Computed values

compound & system & functional & remark & harmonic vibrational frequency [cm-1] \\
\hline
OH-terminated α-cristobalite SiO$_{2}$(101) with 4.9 single Si-OH groups per nm² & band of the Si-O stretch of O bonded to Hf and Si (mixed with the C-C stretch of CH3 bonded to C; one mode per cell) at the reacting site after the step O-H* + Hf(NEt2)4 → O-Hf(NEt2)3* + HNEt2, 1.6 nm² cell & DFT (PBEsol) & such values missed their lab check in r2SCAN+rVV10; the product may have lower forms & 1034 \\